First-principles data

| Compound | Symmetry | Case | Theory | Result | lab value |
|---|---|---|---|---|---|
| FeB2P3O12 | C2, #5 | temperature: 300 | HSE | 4-phonon scattering normalised by total scattering for heat-transporting modes at 300 K (phonon Boltzmann equation, HSE06 hybrid DFT) 25.4 %; mean free path above which phonons carry half of the heat at 300 K (Boltzmann transport, HSE06) 24.3 nm | - |
| vulcanite CuTe | Pmmn, #59 | - | optB86b-vdW | mass density 7.03 g/cm³; formation energy ΔE_cp relative to the most competing phases -5 meV atom⁻¹; DOS at E_F 0.38 per eV per atom | density = 7.09 g/cm³ (orthorhombic, 298 K) |
| KBaCu2Sb2 | Pnnm, #58 | - | r2SCAN+rVV10 | heat of formation -0.6 eV atom⁻¹ | - |
| Li2VO3 | C2/c, #15 | - | r2SCAN+U | heat of formation -2.5 eV atom⁻¹ | - |